{"compound": "tetragonal Mg₆CuZn", "space_group": "I4/mmm, tetragonal", "method": "HSE06", "computed band gap [eV]": 0.0}
{"compound": "Te5Se3O18", "space_group": "R3", "method": "PBE0", "computed band gap [eV]": 4.2}
{"compound": "rhombohedral CsInBr₂", "space_group": "R3̄m, rhombohedral", "method": "HSE06", "computed band gap [eV]": 3.3}
{"compound": "orthorhombic AgIn", "space_group": "Amm2, orthorhombic", "method": "r²SCAN", "computed band gap [eV]": 0.0}
{"compound": "monoclinic Cs₂Sn₂BrCl₅", "space_group": "Cm, monoclinic", "method": "r²SCAN", "computed band gap [eV]": 2.9}
{"compound": "monoclinic PbPtO₄", "space_group": "P2/m, monoclinic", "system": "at the lattice parameters of SnPtO₄", "method": "HSE06", "computed band gap [eV]": 1.8}
{"compound": "tetragonal CdHg₂ZnTe₄", "space_group": "P4̄m2, tetragonal", "system": "ε_biax = -2% in the (110) plane", "method": "B1WC", "computed band gap [eV]": 0.7}
{"compound": "triclinic MgZnCdO₃", "space_group": "P1, triclinic", "method": "HSE06", "computed band gap [eV]": 2.5}